Calculations on Zn substituting for Ga in GaAlBAs3 [P3m1] (1 in 9) with GGA-PBE yield an energy of substitution of 0.54 eV.
Calculations on Sb at a substitutional site (Sb_Ge) (site 1 of 2) in 4H-Ge [P6_3/mmc, hexagonal] (1/32 substitution) with GGA-PBEsol (remark: doubtful) yield an energy of substitution of 0.57 eV.
Calculations on a Sn atom occupying an In lattice site (Sn_In) in InN4Sc2Y [I-4m2, tetragonal] (-0.75% biaxial strain in the (001) plane, 1/5 doping) with SevenNet-0 (machine-learned potential) yield an energy of substitution of 0.38 eV.
Calculations on a Cl atom occupying a Te lattice site (Cl_Te) (next to 3 Ti) in a sheet of PtSe2Te2Ti (1/8 substitution) with MACE-MPA-0 (machine-learned potential) yield an energy of substitution of -1.29 eV.
Calculations on a Ba atom occupying a La lattice site (Ba_La) in LaRu3Si2 [P6/mmm, hexagonal] (1/6 substitution) with RPBE (remark: doubtful: it includes the strain energy of another functional's geometry) yield an energy of substitution of 2.17 eV.
Calculations on a Ni atom occupying a Pb lattice site (Ni_Pb) in Ba2HfO6Pb [P4/mmm, tetragonal] (1/4 substitution) with GGA-PBEsol yield an energy of substitution of 1.60 eV.
Calculations on Se substituting for N in Zr2CN [R-3m] (1 in 7) with LDA (remark: doubtful: it includes the strain energy of another functional's geometry) yield an energy of substitution of 4.34 eV.
With GGA-PBE, we obtain for Zr substituting for Ti in TiSi [Cmmm] (1 in 16) (remark: doubtful: it includes the strain energy of another functional's geometry) an energy of substitution of 0.09 eV.
Calculations on a Sc atom occupying a Mo lattice site (Sc_Mo) in ordered W0.5Mo0.5Te2 [P-6m2, hexagonal] (1/4 substitution) with PET-OMat-S (machine-learned potential) (remark: doubtful: it includes the strain energy of another functional's geometry) yield an energy of substitution of -0.57 eV.
With r²SCAN, we obtain for B substituting for Ge (next to 4 Ge) in SnGe2 [P3m1] (1 in 16) an energy of substitution of 1.52 eV.
With r²SCAN, we obtain for a Ti atom occupying an In lattice site (Ti_In) (site 2 of 2) in ordered In0.75Ga0.25P [Amm2, orthorhombic] (1/12 substitution) (remark: doubtful: it includes the strain energy of another functional's geometry) an energy of substitution of -0.25 eV.
Calculations on a Cr atom occupying a Mo lattice site (Cr_Mo) in ordered Mo0.5W0.5S2 [P-6m2, hexagonal] (1/4 substitution) with PET-OMat-S+D3(BJ) (machine-learned potential) yield an energy of substitution of 0.70 eV.